Benchmark for NH4VO3 (Pbcm)

Formation energy
- calculated, r2SCAN+rVV10: -1.389 eV/atom
- lab: -1051 kJ/mol, or -1.21 eV/atom (formation enthalpy, rhombic, 298 K)
- lab: -1053.1 kJ/mol, or -1.2127 eV/atom (formation enthalpy, 298 K)

Density
- calculated, r2SCAN+rVV10: 2.41 g/cm³
- lab: 2.326 g/cm³ (relative density (water = 1))
- lab: 2304 kg/m³, or 2.304 g/cm³